Simulation summary

formula  case  functional  remark  mean Born effective charge of Cl along a [e]  mean Born effective charge of Cl along b [e]  mean Born effective charge of Cl along c [e]  mean Born effective charge of O along a [e]  mean Born effective charge of O along b [e]  mean Born effective charge of O along c [e]
anatase TiO2 with 1 La for Ti and 1 Cl for O in 8 formula units  lowest arrangement found, stress-free, space group Cm, the ideal anatase cell's axes a ≤ b  PBEsol on r2SCAN+rVV10 geometries  not checked against measurements; the anatase cell is partly reconstructed; its symmetry isn't settled  -0.54  -2.54  -1.35  -3.18  -2.54  -2.68